{"compound": "tetragonal MoPd3Pt12", "space_group": "P4/mmm", "method": "r²SCAN", "distance between the nearest molybdenum and platinum atoms [Å]": 2.74, "closest Pt–Pt contact distance [Å]": 2.74, "distance between the nearest palladium and platinum atoms [Å]": 2.78}
{"compound": "monoclinic TlCaHgBr5", "space_group": "C2/c", "method": "r²SCAN+rVV10", "distance between the nearest mercury and bromine atoms [Å]": 2.64, "distance between the nearest calcium and bromine atoms [Å]": 2.79, "distance between the nearest thallium and bromine atoms [Å]": 3.20}
{"compound": "C6H6BrN5", "space_group": "P21", "method": "r²SCAN+rVV10", "distance between the nearest hydrogen and nitrogen atoms [Å]": 1.05, "distance between the nearest carbon and hydrogen atoms [Å]": 1.08, "closest N–N contact distance [Å]": 1.30, "distance between the nearest carbon and nitrogen atoms [Å]": 1.33, "closest C–C contact distance [Å]": 1.37, "distance between the nearest hydrogen and bromine atoms [Å]": 2.15}
{"compound": "monoclinic Ce2UTaN6", "space_group": "P2_1/c", "method": "r²SCAN", "distance between the nearest tantalum and nitrogen atoms [Å]": 2.08, "distance between the nearest uranium and nitrogen atoms [Å]": 2.14, "distance between the nearest cerium and nitrogen atoms [Å]": 2.35}